Compound & System & Method & Remark & Result \\
\hline
hydroxylated wurtzite ZnO(0001), with 5.6 bridging OH per nm² & N atom (in C4H13N2OSn; bonded to 2 C and Sn) of the adsorbed product of the step O-Sn(NMe2)3* + H2O → O-Sn(NMe2)2(OH)* + HNMe2 (earlier: Sn(NMe2)4 binds at O-H and loses NMe2 as HNMe2), coverage 0.92 per nm² & HSE06 ΔSCF on r2SCAN+rVV10 geometries & its lab check passed, but had no case like this; the slab has an unscreened polarization field; the slab's own field lowers the top's lines by roughly 0.2 eV against the substrate's; the product may have lower forms & core-level N 1s binding energy (from the vacuum level of the adsorbate-free surface, calibrated to one measured line) 401.13 eV \\
OH-terminated m-ZrO$_2$($\bar{1}$11) (4.5 bridging OH nm⁻²) & N atom (bonded to 2 C and Sn; one of 2 alike) of intact adsorbed Sn(NMe2)4, at a coverage of 0.75/nm² & PBEsol ΔSCF on r2SCAN+rVV10 geometries & its lab check passed, but had no case like this; a bond of the surface opens & core-level N 1s binding energy (from the vacuum level of the adsorbate-free surface, calibrated to one measured line) 402.28 eV \\
pristine AlN (10$\bar{1}$0) facet & surface N atom (bonded to 3 Al, and to Si of the adsorbate; 0.2 Å above the adsorbate-free surface's top heavy atom) beside intact adsorbed SiH3(NMe2), at a coverage of 1.08/nm² & PBEsol ΔSCF on r2SCAN+rVV10 geometries & its lab check passed, but had no case like this; at best metastable, as a reacted form is lower & core-level N 1s binding energy (from the vacuum level of the adsorbate-free surface, calibrated to one measured line) 402.37 eV; core-level N 1s binding-energy shift (relative to the substrate's own line) 1.02 eV \\
bare Cu(100) & N atom (bonded to 2 H and C, and to Cu of the surface) of intact adsorbed aniline, coverage 0.99 per nm² & RPBE ΔSCF on r2SCAN+rVV10 geometries & its lab check passed, but had no case like this & core-level N 1s binding energy (from the Fermi level, calibrated to one measured line) 400.50 eV \\